Simulation summary

| Compound | Symmetry | System | Functional | Remark | Total magnetic moment per atom [μ_B/atom] |
|---|---|---|---|---|---|
| Co$_{3}$MnPd | No. 44 | ε$_{biax}$ = -3.6% in the (010) plane, all other strains zero | r2SCAN meta-GGA | - | 1.7 |
| Al$_{5}$Co$_{2}$Ni$_{2}$Ru | No. 99 | -1.5% [001] uniaxial strain | DFT (PBEsol) | - | 0.0 |
| Cr$_{7}$Ge | No. 139 | - | DFT (PBEsol) | doubtful | 0.2 |
| MnO$_{6}$WZn$_{2}$ | No. 1 | spiral magnetic structure, 120° turn angle | BLYP | - | 0.0 |
| Sn2MnReO6 | Fm-3m | - | DFT-LDA | doubtful | 0.2 |
| MnTe | No. 216 | +0.75% equibiaxial strain in (111) | r2SCAN meta-GGA | - | 2.5 |
| Te$_{3}$Ti | No. 123 | same cell size and shape as SnTe$_{3}$ | r2SCAN+SOC | doubtful | 0.5 |
| RhCo3Ag3Cu | P-4m2 | - | PBEsol+SOC | - | 0.7 |
| CrGaIrRu | No. 160 | [1-100] axis strained by +2%, remaining dimensions unchanged | HSE06 hybrid DFT | - | 0.0 |
| NiO$_{4}$Sr$_{2}$ | No. 139 | (001)-layered antiferromagnetic order | r2SCAN meta-GGA | - | 0.0 |
| Mo$_{2}$Te$_{6}$V | No. 12 | - | HSE06 hybrid DFT | - | 0.2 |
| AuEu | No. 63 | - | PBEsol+SOC | - | 3.5 |
| Fe$_{3}$LaO$_{9}$Sr$_{2}$ | No. 164 | +0.5% equibiaxial strain in (0001) | DFT (PBEsol) | - | 0.6 |
| Ba$_{2}$MnS$_{3}$ | No. 62 | same cell size and shape as Ba$_{2}$ZnS$_{3}$ | vdW-DF2 | - | 0.8 |
| CoPbRhTi | No. 216 | - | revTPSS | not the ground state | 0.5 |
| CoPtSn | No. 12 | - | DFT (PBEsol) | - | 0.2 |
| Al$_{2}$Co$_{3}$Mn | No. 164 | +1.5% [0001] uniaxial strain | DFT (PBEsol) | - | 0.7 |
| F$_{6}$NO$_{2}$Pt | No. 65 | - | HSE06+D3(BJ) | - | 0.1 |
| Cs4TiVF10 | C2/m | on the lattice of Rb4TiVF10 | N12 | - | 0.2 |
| Co$_{4}$Ni | No. 71 | ε$_{biax}$ = +2% in the (100) plane, all other strains zero | vdW-DF-cx | - | 1.4 |
| Mn3Fe2Co2 | Fmmm | +1.6% uniaxial strain along [001] | r2SCAN meta-GGA | - | 2.9 |
| CoFeNi$_{2}$Pt$_{2}$ | No. 187 | 6 GPa | DFT (PBEsol) | - | 1.1 |
| Mn5Fe2Ni7 | P4/mmm | +3.6% biaxial strain in the (001) plane, other dimensions held | DFT (PBEsol) | - | 2.0 |
| HfTe$_{6}$VZr | No. 8 | FM ordering | HSE06+D3(BJ) | - | 0.2 |
| Co2PtPd | Pmmm | - | N12 | - | 1.1 |
| Ni$_{8}$PdPt$_{2}$ | No. 12 | - | DFT (PBEsol) | - | 0.6 |
| GaInLa$_{6}$Mn$_{2}$S$_{14}$ | No. 143 | FM ordering | HISS | - | 0.4 |
| FeNi$_{6}$Rh | No. 69 | - | r2SCAN meta-GGA | - | 1.0 |
| AgCo$_{2}$Ni$_{5}$ | No. 3 | -0.75% equibiaxial strain in (001) | DFT (PBEsol) | - | 0.8 |
| LaMn$_{2}$NSi$_{2}$ | No. 65 | +1% [100] uniaxial strain | DFT (PBEsol) | - | 0.0 |
| TiRhCoGe | R3m | +0.8% biaxial strain in the (0001) plane | HSE06 hybrid DFT | - | 0.0 |
| Al$_{4}$CoMnO$_{8}$ | No. 216 | - | r2SCAN+rVV10 | not the ground state | 0.6 |